Computed values

According to ωB97M-V/C-PCM//B3LYP-D4 with no outer waters, F⁻ coordination to aqueous [BiF4(H2O)]⁻ that releases H2O and forms [BiF5]²⁻ (remark: the same calculation in ωB97M-V/SMD missed its lab check) has a log K for binding at 25 °C of 9.7.
According to rev-vdW-DF2//r2SCAN+rVV10, the reaction Zr(NMe2)4 → Zr(NMe2)3* + NMe2* (Zr(NMe2)4 = tetrakis(dimethylamido)zirconium) at a full inhibitor layer of bis(dimethylamino)dimethylsilane (bound by SiMe2(NMe2)2 + H* → SiC4H12N* + C2H7N; 2.3 per nm²) on monoclinic ZrO2(-111), hydroxylated (4.5 bridging OH per nm²) (1.33 nm² surface unit cell) (remark: not checked against measurements; from a constrained structure, not a true saddle; the reference layer relaxed to a lower form) has an E_TS relative to the separated reactants of 5.10 eV, a surface reaction barrier starting from the adsorbed state of 5.64 eV and an increase in TS energy caused by the inhibitor, relative to the uninhibited surface, each at its best site of 6.15 eV.
At the HSE06-D3//r2SCAN+rVV10 level, GeH4 adsorbed on Si(100)-(2×1), with one F on each dimer atom (coverage 0.85 per nm², intact) (remark: not checked against measurements) shows an E_slab+ads − E_slab − E_ads,free of -0.28 eV.
At the B3LYP-D4/C-PCM with 12 explicit outer waters level, TiO(C3H2O4)(OH)2²⁻ (aq) (square pyramidal, singlet, ligand bound by 2 carboxyl O; ligand, in any protonation state: malonate) shows a mean Ti–O_carboxyl distance of 2.028 Å, a mean Ti=O distance of 1.696 Å, a mean Ti–OH bond distance of 1.924 Å, a number of hydrogen bonds donated to outer-sphere water molecules of 2 and a total number of HBs accepted from the outer solvating waters of 9.
At the PBEsol + a wind-force scattering model level, the exchange of a host Al atom with a neighboring Al vacancy in Ni2Al3 [P-3m1] (Al(1a) → Al(2d) jump, d = 2.88 Å, fractional displacement (0.33, 0.67, -0.35)) (remark: the same calculation in r2SCAN missed its lab check; its sign is often wrong in transition metals) shows an electromigration wind-force coefficient K, Z*_wind × ρ, with j parallel to the jump vector (negative = force in the direction of electron flow) of -83 μΩ-cm.
According to r2SCAN-D4//ωB97X-D3(BJ), vapor-phase SiCl2 insertion into a bond of MoOCl3 producing MoO(SiCl3)Cl2 (remark: the same calculation in ωB97M-V missed its lab check on activation energies) has a transition-state enthalpy at 298 K (relative to the separated reactants, doublet path, step 2 of 2) of -135.7 kJ/mol.
At the B2GP-PLYP-D3(BJ)//ωB97X-D3(BJ) level, gaseous Sn(acac)2 (name: bis(acetylacetonato)tin) (remark: not checked against measurements) shows an IP_vert of 8.48 eV, an adiabatic ionization energy of 7.53 eV, an EA_ad of 0.27 eV and an anion VDE of 0.85 eV.
At the rev-vdW-DF2//r2SCAN+rVV10 level, the reaction [C2H3O2]* + Ru(dmbd)(CO)3 → [C2H3O2]Ru(dmbd)(CO)2* + CO (Ru(dmbd)(CO)3 = tricarbonyl(2,3-dimethylbutadiene)ruthenium) at a full inhibitor layer of acetic acid (bound by AcOH → C2H3O2* + ½ H2; 5.6 per nm²), less one molecule per cell, on bare TiN(100) (1.78 nm² cell) (remark: not checked against measurements; a spectator ligand has slipped on or left its metal) shows a reaction energy before product desorption, relative to the separated reactants of 1.89 eV.
At the r2SCAN+rVV10 level, one V atom on free-standing pristine monolayer 1T-HfS2 (where it lands, in a periodic sheet of 48 atoms) (remark: the spin state depends on the k-mesh) shows a top filled electronic level, measured from the vacuum level on the side where the atom sits of -4.88 eV and an E_LUMO − E_vac (atom side) of -4.72 eV.
At the DFT (r2SCAN) level, Pca2₁ ZrO2 with La on 6.25% and Nb on 6.25% of the cation sites ((001) film, +2% epitaxial strain, one Zr28La2Nb2O64 SQS supercell) (remark: not checked against measurements) shows an a-axis lattice constant of 5.418 Å, a lattice parameter b of 5.211 Å and a lattice parameter c of 5.083 Å.
According to PBE0-D3(BJ)//ωB97X-D3(BJ), the AlI2⁺ + Br + 2e⁻ channel in electron ionization of gaseous AlBrI2 (remark: not checked against measurements) has a thermodynamic threshold (T = 0 K) of 11.30 eV.
According to HSE06 on r2SCAN+rVV10 geometries, polar orthorhombic (Pca21) ZrO2 with Lu on 3.12% of the cation sites and Nb on 3.12% of the cation sites (stress-free, one quasi-random Zr30LuNbO64 cell, uniform polarization reversal through the tetragonal structure) has a calculated bandgap energy (at the transition state) of 4.85 eV.